Calculations on adsorbed CHCHCH on Cu(111) with r2SCAN+rVV10//rev-vdW-DF2 (remark: the same calculation in rev-vdW-DF2 missed its lab check) yield a ΔE<sub>form</sub> (ref. CH<sub>4</sub>(g) and H<sub>2</sub>(g)) of 4.55 eV. With r2SCAN+rVV10//rev-vdW-DF2, we obtain for adsorbed atomic H on (111)-oriented iridium precovered with 1.2 × 10¹⁴ EtCp ligands/cm² (1.61 nm² cell) (remark: the same calculation in rev-vdW-DF2 missed its lab check on clean surfaces) a formation energy referenced to gas-phase H<sub>2</sub> of -0.46 eV. Calculations on adsorbed CC(O)CHC(C)O on Mo(111) with r2SCAN+rVV10//rev-vdW-DF2 (remark: the same calculation in rev-vdW-DF2 missed its lab check) yield a formation energy E<sub>f</sub> with respect to gaseous CH<sub>4</sub>, H<sub>2</sub>O and H<sub>2</sub> of 5.00 eV. Calculations on RuHF<sub>4</sub> adsorbed on the (100) facet of RuAl with Al as the terminating layer with optB88-vdW//rev-vdW-DF2 (remark: the same calculation in rev-vdW-DF2 missed its lab check) yield an E<sub>f</sub> [reference phases: Ru(s), HF(g), H<sub>2</sub>(g)] of -4.87 eV. With optB88-vdW//rev-vdW-DF2, we obtain for the SiHI<sub>2</sub> adsorbate on the Si termination of hexagonal MoSi<sub>2</sub>(10-11) (remark: the same calculation in rev-vdW-DF2 missed its lab check; the surface itself rearranges; an adsorbate has partly split; some starts fell apart, so it may be short-lived) a formation energy E<sub>f</sub> with respect to gaseous HI, SiH<sub>4</sub> and H<sub>2</sub> of -2.67 eV. With r2SCAN+rVV10//rev-vdW-DF2, we obtain for Ta(HN(CH3)2)(N(CH3)2)(NH) adsorbed on N-terminated ε-TaN(10-11) (remark: the same calculation in rev-vdW-DF2 missed its lab check) an E<sub>f</sub> (vs. Ta(s), CH<sub>4</sub>(g), NH<sub>3</sub>(g), H<sub>2</sub>(g)) of -0.31 eV. Calculations on SiClF adsorbed on Si/Ti-terminated C54-TiSi2(131) (axes a < b < c) with rev-vdW-DF2 (remark: this method missed its lab check; some starts fell apart, so it may be short-lived) yield an energy of formation from HF(g), SiH<sub>4</sub>(g), HCl(g) and H<sub>2</sub>(g) of -3.56 eV. Calculations on an interstitial O<sub>2</sub> molecule in a-InGaZnO of composition In:Ga:Zn = 1:4:1 (at a site beside a void where it rests at charge 0 as a triplet O2 molecule, with O bonded to no metal, and O bonded to no metal, Fermi level at the conduction band minimum, against O2 gas) with HSE06 (relaxed in HSE06) (remark: a learned potential made the glass; not checked against measurements, and a related check on crystals missed; without dispersion; one site in one model) yield an energy required to form the defect in charge state 0 of 1.27 eV, an energy required to form the defect in charge state -1 of 0.31 eV and an energy required to form the defect in charge state -2 of -0.19 eV. Calculations on hfac adsorbed on Al-terminated θ-CuAl2(001) (hfac: hexafluoroacetylacetonate) with RPBE//rev-vdW-DF2 (remark: the same calculation in rev-vdW-DF2 missed its lab check; the surface itself rearranges) yield an energy of formation from H<sub>2</sub>O(g), CH<sub>4</sub>(g), HF(g) and H<sub>2</sub>(g) of 9.39 eV. Calculations on Ru(hfac)(CO)2 adsorbed on Ru(0001) (hfac: hexafluoroacetylacetonate) with RPBE//rev-vdW-DF2 (remark: the same calculation in rev-vdW-DF2 missed its lab check) yield a formation energy referenced to solid Ru and gas-phase CH<sub>4</sub>, H<sub>2</sub>O, HF and H<sub>2</sub> of 15.01 eV. Calculations on O interstitial near the amorphous Al<sub>2</sub>O<sub>3</sub>/amorphous InGa<sub>3</sub>Zn<sub>2</sub>O<sub>8</sub> interface (0.9 Å into the amorphous InGa3Zn2O8 from interface 2, bonded to 1 Al + 1 Ga + 1 O at charge +2, bonded to 1 Ga + 1 In + 1 Zn at charge -2, Fermi level at the VBM of amorphous InGa3Zn2O8, against O2 molecules) with hybrid DFT (HSE06) (remark: one site in one model; includes a wider rearrangement of the stack; the defect moves or rebonds away from this site; not converged with the cell's size; its depth differs with its charge; not checked against measurements) yield a formation energy of the -1 charge state of 3.13 eV and a formation energy of the -2 charge state of 4.24 eV. With DFT (r2SCAN), we obtain for interstitial H near the interface of amorphous HfO2 on amorphous InGaZnO4 (1.0 Å into the amorphous InGaZnO4 from interface 1, bonded to 1 O at charge +1, bonded to 1 In + 1 Zn at charge -1, Fermi level at the VBM of amorphous InGaZnO4, against H2 molecules) (remark: one site in one model; not checked against measurements) a formation energy of the +1 charge state of -2.29 eV and a formation energy of the -1 charge state of 2.94 eV. Calculations on Cl_i in amorphous InGaZnO<sub>4</sub> with a low mass density of 5.24 g/cm³ (at a site where it rests at charge -1 as a chloride ion, with Cl bonded to In at 2.43 Å, Fermi level at the conduction band minimum, against ½Cl2) with hybrid DFT (HSE06) (remark: a learned potential made the glass; not checked against measurements; one site in one model) yield an energy required to form the defect in charge state -1 of -0.89 eV. With r2SCAN+rVV10//rev-vdW-DF2, we obtain for adsorbed CHCHC on CoSi(100) (mixed Co/Si termination, 16.2 Si/nm² preadsorbed) (1.17 nm² cell) (remark: the same calculation in rev-vdW-DF2 missed its lab check on clean surfaces; the surface itself rearranges; the layer rearranges into a lower form than its reference; the layer is metastable; the slab's lower magnetic state isn't used) a ΔE<sub>form</sub> (ref. CH<sub>4</sub>(g) and H<sub>2</sub>(g)) of 3.15 eV and a change in E<sub>ads</sub> with respect to the pristine surface (positive = less strongly bound) of -0.87 eV. With DFT (r2SCAN), we obtain for F on O's site in amorphous In-Ga-Zn oxide (In:Ga:Zn = 2:1:2) (at an O site originally bonded to Zn at 2.00 Å, Zn at 2.10 Å, In at 2.15 Å, In at 2.18 Å, Fermi level at the conduction band minimum, against ½F2 and ½O2) (remark: a learned potential made the glass; not checked against measurements; one site in one model) an energy required to form the defect in charge state +1 of -1.35 eV. Calculations on Al(CH3)2 adsorbed on Al/Sc-terminated Al3Sc(111) precovered with 16.4 Al per nm² (1.16 nm² cell) with RPBE//rev-vdW-DF2 (remark: the same calculation in rev-vdW-DF2 missed its lab check on clean surfaces; the surface itself rearranges; the layer rearranges into a lower form than its reference; an adsorbed state may be short-lived) yield an E<sub>f</sub> [reference phases: Al(s), CH<sub>4</sub>(g), H<sub>2</sub>(g)] of 1.31 eV and a change in E<sub>ads</sub> with respect to the pristine surface (positive = less strongly bound) of 0.40 eV.